Calculated properties

When Mn1 Sc2 Zn1 (Cmmm) (spins 120° spiral) is calculated with DFT (LDA), the density of states within about 0.4 eV of the Fermi level is 1.297 states/eV per atom and the largest spin moment on one atom is 0.962 μB.
We ran DFT-PBEsol on Ba7 N2 Sb3 (I4/mmm) (at 3 GPa) and found that its density of states within about 0.4 eV of the Fermi level is 0.469 states/eV per atom.
We ran MGGAC on NbRu2Al (Pm-3m) and found that its density of states within about 0.4 eV of the Fermi level is 0.296 states/eV per atom.
When ordered ZrVSi0.25Ge0.75 (Pm) is calculated with BLYP, the density of states within about 0.4 eV of the Fermi level is 0.714 states/eV per atom.
We ran rev-vdW-DF2 on Se6 Sn1 Te2 Zr3 (P3m1) (at 4.5 GPa) and found that its density of states within about 0.4 eV of the Fermi level is 0.311 states/eV per atom.
We ran DFT-PBEsol on Fe6 Ni1 Pt1 (P4/mmm) (P4/mmm order with 33% unlike pairs) (remark: doubtful) and found that its density of states within about 0.4 eV of the Fermi level is 0.967 states/eV per atom.
We ran DFT-PBEsol on Ag2CuIn9 (C2/m) and found that its density of states within about 0.4 eV of the Fermi level is 0.379 states/eV per atom.
We ran GFN1-xTB (tight binding) on Mo2 Se8 Ta1 Ti1 (P-6m2) (remark: doubtful: it relaxed to a cell whose proportions differ from the given one's by over 8%) and found that its density of states within about 0.4 eV of the Fermi level is 0.549 states/eV per atom.
We ran WC on Nb1 S8 Sn2 Ti1 (P3m1) and found that its density of states within about 0.4 eV of the Fermi level is 0.267 states/eV per atom.
When C2 Hf1 N2 Ta1 Zr2 (C2/m) (on the lattice of Ti2HfTaC2N2) is calculated with DFT-HSE06, the density of states within about 0.4 eV of the Fermi level is 0.215 states/eV per atom.
We ran DFT-r2SCAN on Au4 Ba3 Cd1 Li3 (Cm) and found that its density of states within about 0.4 eV of the Fermi level is 0.495 states/eV per atom.
We ran DFT-PBEsol on La8 N1 P3 S3 (R-3m) (+2% biaxial strain in the (10-10) plane) and found that its density of states within about 0.4 eV of the Fermi level is 0.610 states/eV per atom, its energy relative to the unstrained cell is 7.529 meV/atom and its mean in-plane stress, positive in tension is 2.256 GPa.
When Al1 La2 Ni1 O6 (R-3) (no spin) is calculated with DFT-r2SCAN, the density of states within about 0.4 eV of the Fermi level is 0.353 states/eV per atom and the energy relative to the ferromagnetic start is 376.7 meV per Ni atom.
When In5AlP3Sb3 (Amm2) (+0.8% uniaxial strain along [010]) is calculated with DFT (LDA), the density of states within about 0.4 eV of the Fermi level is 0.384 states/eV per atom.
When Co2 Ni3 Si10 (Immm) (+2.4% biaxial strain in the (001) plane) is calculated with DFT-PBEsol, the density of states within about 0.4 eV of the Fermi level is 0.202 states/eV per atom, the energy relative to the unstrained cell is 14.23 meV/atom and the mean in-plane stress, positive in tension is 7.104 GPa.
When Co2 Ni2 Pt1 Si10 (R3m) is calculated with DFT-r2SCAN, the density of states within about 0.4 eV of the Fermi level is 0.166 states/eV per atom.
We ran HISS on Ag3Mn3VS8 (R-3m) and found that its density of states within about 0.4 eV of the Fermi level is 0.115 states/eV per atom, its spin polarisation near the Fermi level is 99.90 % and its largest spin moment on one atom is 4.226 μB.
We ran DFT-r2SCAN on Hf4TeS (P-6m2) (P-6m2 order with 50% unlike pairs) and found that its density of states within about 0.4 eV of the Fermi level is 0.414 states/eV per atom and its energy relative to the P-6m2 order with 0% unlike pairs is 43.10 meV/atom.
When NbS2 (niobium disulphide) (Pa-3) is calculated with DFT-r2SCAN, the density of states within about 0.4 eV of the Fermi level is 0.896 states/eV per atom.
When AgSb2Cl12 (P-1) is calculated with r2SCAN+D3(BJ), the density of states within about 0.4 eV of the Fermi level is 0.301 states/eV per atom, the shear modulus (Hill average) is 8.56 GPa, the Young's modulus (Hill average) is 21.62 GPa and the Poisson's ratio (Hill average) is 0.263.
We ran DFT-r2SCAN on Mo4CoGaS8 (F-43m) and found that its density of states within about 0.4 eV of the Fermi level is 0.329 states/eV per atom, its spin polarisation near the Fermi level is -70.43 % and its largest spin moment on one atom is 1.022 μB.
When Ba3 Fe1 O9 Sn2 (P-3m1) (+1.6% uniaxial strain along [11-20], other dimensions held) is calculated with DFT-r2SCAN, the density of states within about 0.4 eV of the Fermi level is 0.124 states/eV per atom, the spin polarisation near the Fermi level is 71.66 %, the largest spin moment on one atom is 3.536 μB, the energy relative to the unstrained cell is 2.565 meV/atom and the uniaxial stress, positive in tension is 4.200 GPa.
When Hf3V4N7 (C2/m) is calculated with r2SCAN+SOC, the density of states within about 0.4 eV of the Fermi level is 0.289 states/eV per atom.
When Cu1 Ga12 Nb8 Ni3 (R-3m) (on the lattice of Nb8CuNi3Al12) is calculated with BEEF-vdW, the density of states within about 0.4 eV of the Fermi level is 0.497 states/eV per atom.
We ran DFT-HSE06 on AuZnAs (P-42m) (remark: doubtful) and found that its density of states within about 0.4 eV of the Fermi level is 0.267 states/eV per atom.
When C26H12Br4GaS14 (P2_1/m) (-1.6% biaxial strain in the (001) plane) is calculated with r2SCAN+D3(BJ), the density of states within about 0.4 eV of the Fermi level is 0.050 states/eV per atom.
We ran HISS on Co5Al7 (Amm2) (+1.5% shear strain between [100] and [010]) (remark: doubtful: the cells may be in different spin or electronic states, so their differences needn't come from the stated change) and found that its density of states within about 0.4 eV of the Fermi level is 0.225 states/eV per atom, its spin polarisation near the Fermi level is -13.14 % and its largest spin moment on one atom is 1.613 μB.
When Y6As5S (C2/m) (+2% biaxial strain in the (001) plane) is calculated with SCAN+rVV10, the density of states within about 0.4 eV of the Fermi level is 0.168 states/eV per atom.
When Ir1 O4 Ti1 (Pmmm) is calculated with DFT-r2SCAN, the density of states within about 0.4 eV of the Fermi level is 0.290 states/eV per atom and the energy relative to the I41md order is -24.01 meV/atom.
We ran DFT-PBEsol on MoCoSi4 (R-3m) and found that its density of states within about 0.4 eV of the Fermi level is 0.380 states/eV per atom.
When Co5 Si6 (Immm) is calculated with DFT-PBEsol, the density of states within about 0.4 eV of the Fermi level is 0.539 states/eV per atom, the spin polarisation near the Fermi level is -14.95 %, the shear modulus (Hill average) is 63.25 GPa, the Young's modulus (Hill average) is 172.6 GPa, the largest spin moment on one atom is 0.506 μB and the Poisson's ratio (Hill average) is 0.364.
When Mn1 Ni2 Zn1 (R-3m) is calculated with DFT-PBEsol (remark: not the ground state), the density of states within about 0.4 eV of the Fermi level is 0.691 states/eV per atom and the largest spin moment on one atom is 3.310 μB.